Simulation summary

- the reaction Rh(hfac)* → Rh(CF3C(O)CC(CF3)O)* + H* on Rh(111), hfac: hexafluoroacetylacetonate: RPBE//rev-vdW-DF2 (remark: this method puts whole depositions too far uphill) ΔrE for separately adsorbed species 0.07 eV
- fivefold-coordinated site on the α-AlF3 (01-12) surface, reaction Al(PMe3)* + 3 F* → Al vacancy + AlF3(PMe3)(g) at a top Al atom (originally bonded to 5 F), 1.92 nm² surface cell: HSE06-D3(BJ)//r2SCAN+rVV10 (remark: not checked against measurements) energy to desorb the etch product 5.69 eV
- perovskite-type SrTiO3 in which lanthanum replaces 2 of the strontium atoms and aluminum replaces 2 of the titanium atoms in 8 formula units, one quasi-random cell, stress-free, space group Amm2, pseudocubic axes a ≤ b ≤ c: PBEsol on r2SCAN+rVV10 geometries (remark: not checked against measurements) mean Z*aa(O) -2.99 e, average Born dynamical charge of O along b -2.96 e, average c-axis Born charge of oxygen -2.96 e
- first transition state in the aqueous cleavage of the Si-O bond of Si(OH)2(O⁻)-OSiH3 (a cluster model of SiO2 in an alkali) by H3PO4, 3 further explicit waters, etchant at 1 mol/L, associative path; at this point: Si-O forms: ωB97M-V/SMD//B3LYP-D4 Si–O(leaving group) Wiberg bond index 0.62, IAO-derived charge of the silicon center 1.88 e, leaving O atom charge (IAO) -1.04 e, bond order (Wiberg) of the nascent Si–O bond 0.26